First-principles data

Crystal, Symmetry, System, Method, Remark, Result, lab value
rhombohedral ordered Ga0.5Al0.5As0.75Sb0.25, No. 160, "(11-20) face, 4.2 Å thick layer", DFT-LDA, -, electron affinity 3.80 eV, -
stishovite (SiO2), No. 136, "(100) face, 16.9 Å thick layer", BKS (force field), -, γ_surf 3.05 J/m^2, "SiO2 (amorphous): mean surface energy = 0.26 J/m² (296 K, total surface energy, anhydrous, heat of solution)"
trigonal PdK2C2, No. 164, "neutral carbon monovacancy (V_C), 30-atom host supercell, chemical potentials taken from the elemental phases", SevenNet-0+D3(BJ) (machine-learned potential), -, E_f 2.63 eV, -
alpha-Ge3N4, -, "neutral hydrogen interstitial defect (H_i), supercell size: 28 atoms, chemical potential limit: N-rich", DFT (PBE), doubtful: it includes the strain energy of another functional's geometry, E_f 1.55 eV, -